Computed values

Q: What does r²SCAN give for interstitial Mg in ZnInGaO4 (R3m) (ordered model, charge +2)?
A: The on-site force constant of Mg along the softest direction is 9.5 eV/Å², the on-site IFC of Mg (intermediate axis) is 12.4 eV/Å² and the on-site force constant of Mg along the stiffest direction is 12.4 eV/Å².